According to DFT-PBEsol, Al replacing Co (Al_Co) in cubic Be2MnCo (No. 225) (sublattice concentration 1/8) has a substitution energy of 0.64 eV.